Simulation summary

According to B3LYP-D4/C-PCM, the first intermediate in the aqueous oxidation of the Ge-Si bond of Ge(SiH3)(OH)2-SiH3 (a cluster model of SiGe) by HO2⁻ (1 further explicit water, etchant at 1 mol/L, multistep oxidation; at this point: with the bond whole) has a Ge(central)–Si(leaving) bond length of 2.719 Å.
According to B3LYP-D4/C-PCM, the second transition state for Ge–Si bond cleavage by aqueous F⁻ in the SiGe cluster model Ge(OH)3-SiH3 (3 further explicit waters, etchant at 1 mol/L, associative path; at this point: Ge-Si breaks) has a Ge(central)–Si(leaving) bond length of 3.488 Å and an imaginary-mode frequency νi (magnitude) of 119 cm⁻¹.
At the B3LYP-D4/C-PCM level, the transition state of the first step in aqueous-phase Ge-Si cleavage of the SiGe model compound Ge(SiH3)(OH)2-SiH3 by F⁻ (6 further explicit waters, etchant at 1 mol/L, direct path with no adduct; at this point: Ge-F forms and Ge-Si breaks) shows a Ge(central)–Si(leaving) bond length of 3.705 Å, an imaginary-mode frequency νi (magnitude) of 37 cm⁻¹, a Ge···F distance for the bond being formed of 1.808 Å and a bond angle between the attacking and departing groups of 158 deg.
According to B3LYP-D4/C-PCM, the second intermediate in the aqueous cleavage of the Ge-Si bond of Ge(OSiH3)(SiH3)2-SiH3 (a cluster model of SiGe under its native oxide) by F⁻ (3 further explicit waters, etchant at 1 mol/L, associative path; at this point: with the bond broken and a new group on the center) has a Ge(central)–Si(leaving) bond length of 3.995 Å, a Ge–F distance to the incoming group of 1.880 Å and an angle of the new bond relative to the bond to the leaving group of 128 deg.
At the B3LYP-D4/C-PCM level, the intermediate in the aqueous cleavage of the Ge-Si bond of GeH(GeH3)(SiH3)-SiH3 (a cluster model of SiGe) by OH⁻ (3 further explicit waters, etchant at 1 mol/L, direct path with no adduct; at this point: with the bond broken and a new group on the center) shows a Ge(central)–Si(leaving) bond length of 4.121 Å, a Ge–O distance to the incoming group of 1.848 Å and an angle of the new bond relative to the bond to the leaving group of 51 deg.
According to B3LYP-D4/C-PCM, the first transition state in the aqueous oxidation of the Ge-Si bond of GeH-Si at a corner of a ten-atom cage cut from silicon and capped with H, as on a (111) face, with Si elsewhere (a cluster model of SiGe) by peracetic acid (3 further explicit waters, etchant at 1 mol/L, multistep oxidation; at this point: Si-O forms and 2 H transfers) has a Ge(central)–Si(leaving) bond length of 2.402 Å and an imaginary-mode frequency νi (magnitude) of 110 cm⁻¹.
At the B3LYP-D4/C-PCM level, the first transition state (TS1) of Ge–Si bond cleavage by H2O, assisted by NH3, in the Ge(SiH3)(OH)2-SiH3 cluster model of SiGe in water (3 further explicit waters, etchant at 1 mol/L, associative path; at this point: Ge-O forms and H transfer) shows a Ge(central)–Si(leaving) bond length of 2.392 Å, an imaginary-mode frequency νi (magnitude) of 539 cm⁻¹, a Ge···O distance for the bond being formed of 2.558 Å and a bond angle between the attacking and departing groups of 78 deg.
At the B3LYP-D4/C-PCM level, the intermediate in the aqueous cleavage of the Ge-Si bond of GeH2(SiH3)-SiH3 (a cluster model of SiGe) by F⁻ with NH4⁺ (3 further explicit waters, etchant at 1 mol/L, its parts already together, direct path with no adduct; at this point: with the bond broken and a new group on the center) shows a Ge(central)–Si(leaving) bond length of 4.557 Å.
At the B3LYP-D4/C-PCM level, the intermediate that forms as the OH⁻ ion splits the Ge–Si bond of an aqueous GeH(SiH3)2-SiH3 cluster used to model SiGe (3 further explicit waters, etchant at 1 mol/L, direct path with no adduct; at this point: with the bond broken and a new group on the center) shows a Ge(central)–Si(leaving) bond length of 4.137 Å, a Ge–O distance to the incoming group of 1.844 Å and an angle of the new bond relative to the bond to the leaving group of 50 deg.
According to B3LYP-D4/C-PCM, the first intermediate in the aqueous oxidation of the Ge-Si bond of Ge(GeH3)(SiH3)(OH)-SiH3 (a cluster model of SiGe) by H2O2 (3 further explicit waters, etchant at 1 mol/L, multistep oxidation; at this point: with the bond whole) has a Ge(central)–Si(leaving) bond length of 2.962 Å.
According to B3LYP-D4/C-PCM, transition state 3 of the GeHF2-SiH3 + OH⁻ reaction in water (Ge–Si scission pathway, cluster model of SiGe) (3 further explicit waters, etchant at 1 mol/L, associative path; at this point: H transfer) has a Ge(central)–Si(leaving) bond length of 4.215 Å and an imaginary-mode frequency νi (magnitude) of 683 cm⁻¹.
At the B3LYP-D4/C-PCM level, the first transition state in the aqueous oxidation of the Ge-Si bond of GeH(OH)2-SiH3 (a cluster model of SiGe) by H2O2 (3 further explicit waters, etchant at 1 mol/L, multistep oxidation; at this point: Si-O forms and 2 H transfers) shows a Ge(central)–Si(leaving) bond length of 2.411 Å and an imaginary-mode frequency νi (magnitude) of 528 cm⁻¹.
At the B3LYP-D4/C-PCM level, the second saddle point along the reaction coordinate for Ge–Si cleavage by OH⁻ in water (SiGe modeled as a Ge(SiH3)F2-SiH3 cluster) (3 further explicit waters, etchant at 1 mol/L, associative path; at this point: Ge-Si breaks and H transfer) shows a Ge(central)–Si(leaving) bond length of 4.098 Å and an imaginary-mode frequency νi (magnitude) of 1000 cm⁻¹.
According to B3LYP-D4/C-PCM, the intermediate in the aqueous cleavage of the Ge-Si bond of Ge(SiH3)(OH)2-SiH3 (a cluster model of SiGe) by HF with acetic acid (3 further explicit waters, etchant at 1 mol/L, its parts already together, associative path; at this point: adduct) has a Ge(central)–Si(leaving) bond length of 2.396 Å, a Ge–F distance to the incoming group of 1.985 Å and an angle of the new bond relative to the bond to the leaving group of 89 deg.
At the B3LYP-D4/C-PCM level, the first transition state in the aqueous oxidation of the Ge-Si bond of Ge(GeH3)2(OH)-SiH3 (a cluster model of SiGe) by H2O2 (3 further explicit waters, etchant at 1 mol/L, multistep oxidation; at this point: Si-O forms and 2 H transfers) shows a Ge(central)–Si(leaving) bond length of 2.405 Å and an imaginary-mode frequency νi (magnitude) of 609 cm⁻¹.
At the B3LYP-D4/C-PCM level, the first transition state in the aqueous oxidation of the Ge-Si bond of GeH2(SiH3)-SiH3 (a cluster model of SiGe) by H2O2 with NH3 (3 further explicit waters, etchant at 1 mol/L, its parts already together, multistep oxidation; at this point: Si-O forms) shows a Ge(central)–Si(leaving) bond length of 2.394 Å and an imaginary-mode frequency νi (magnitude) of 75 cm⁻¹.
At the B3LYP-D4/C-PCM level, the first intermediate in the aqueous oxidation of the Ge-Si bond of Ge(SiH3)(OH)2-SiH3 (a cluster model of SiGe) by HOCl (3 further explicit waters, etchant at 1 mol/L, multistep oxidation; at this point: with the bond whole) shows a Ge(central)–Si(leaving) bond length of 2.687 Å.
According to B3LYP-D4/C-PCM, the first intermediate in the aqueous cleavage of the Ge-Si bond of Ge(OH)2F-SiH3 (a cluster model of SiGe) by F⁻ (3 further explicit waters, etchant at 1 mol/L, associative path; at this point: adduct) has a Ge(central)–Si(leaving) bond length of 2.389 Å.
At the B3LYP-D4/C-PCM level, transition state 3 of the GeHF2-SiH3 + HF2⁻ reaction in water (Ge–Si scission pathway, cluster model of SiGe) (3 further explicit waters, etchant at 1 mol/L, associative path; at this point: Ge-Si breaks and H transfer) shows a Ge(central)–Si(leaving) bond length of 3.229 Å and an imaginary-mode frequency νi (magnitude) of 133 cm⁻¹.
According to B3LYP-D4/C-PCM, GeHF2-SiH3 in water (starting structure, before any attack on the bond at the dash) has a Ge(central)–Si(leaving) bond length of 2.399 Å.
According to B3LYP-D4/C-PCM, the transition state in the aqueous oxidation of the Ge-Si bond of GeH2(SiH3)-SiH3 (a cluster model of SiGe) by HOCl (3 further explicit waters, etchant at 1 mol/L, one-step oxidation; at this point: Ge-O forms, Si-O forms, Ge-Si breaks, O-Cl breaks and H transfer) has a Ge(central)–Si(leaving) bond length of 2.487 Å, an imaginary-mode frequency νi (magnitude) of 341 cm⁻¹, a Ge···O distance for the bond being formed of 2.736 Å and a bond angle between the attacking and departing groups of 41 deg.
According to B3LYP-D4/C-PCM, the fourth intermediate in the aqueous oxidation of the Ge-Si bond of GeH(OH)2-SiH3 (a cluster model of SiGe) by H2O2 (3 further explicit waters, etchant at 1 mol/L, multistep oxidation; at this point: with the bond broken and nothing in its place) has a Ge(central)–Si(leaving) bond length of 5.325 Å.
According to B3LYP-D4/C-PCM, the transition state in the aqueous cleavage of the Ge-Si bond of GeH-Si at a corner of a ten-atom cage cut from silicon and capped with H, as on a (111) face, with Si elsewhere (a cluster model of SiGe) by HF (3 further explicit waters, etchant at 1 mol/L, direct path with no adduct; at this point: Ge-F forms, Ge-Si breaks and H transfer) has a Ge(central)–Si(leaving) bond length of 3.534 Å, an imaginary-mode frequency νi (magnitude) of 128 cm⁻¹, a Ge···F distance for the bond being formed of 1.852 Å and a bond angle between the attacking and departing groups of 171 deg.
According to B3LYP-D4/C-PCM, the second saddle point along the reaction coordinate for Ge–Si cleavage by HF2⁻ in water (SiGe modeled as a Ge(GeH3)(SiH3)(OH)-SiH3 cluster) (3 further explicit waters, etchant at 1 mol/L, direct path with no adduct; at this point: 3 H transfers) has a Ge(central)–Si(leaving) bond length of 4.086 Å and an imaginary-mode frequency νi (magnitude) of 1093 cm⁻¹.
At the B3LYP-D4/C-PCM level, the intermediate in the aqueous cleavage of the Ge-Si bond of GeH(SiH3)2-SiH3 (a cluster model of SiGe) by F⁻ (3 further explicit waters, etchant at 1 mol/L, direct path with no adduct; at this point: with the bond broken and a new group on the center) shows a Ge(central)–Si(leaving) bond length of 4.430 Å.
At the B3LYP-D4/C-PCM level, the second transition state in the aqueous cleavage of the Ge-Si bond of Ge(OSiH3)3-SiH3 (a cluster model of SiGe under its native oxide) by OH⁻ (3 further explicit waters, etchant at 1 mol/L, associative path; at this point: Ge-Si breaks) shows a Ge(central)–Si(leaving) bond length of 3.478 Å and an imaginary-mode frequency νi (magnitude) of 109 cm⁻¹.
According to B3LYP-D4/C-PCM, GeH(GeH3)(SiH3)-SiH3 in water (starting structure, before any attack on the bond at the dash) has a Ge(central)–Si(leaving) bond length of 2.390 Å.